Computed values

Fe3Al2Si3O12 (space group Ia-3d) / vdW-DF3-opt2 / lattice parameter along the a axis 11.536 Å [measured: a = 11.526 Å (almandine)]
monoclinic LaVO4 / HSE06+D3 / computed minimum direct energy gap 5.41 eV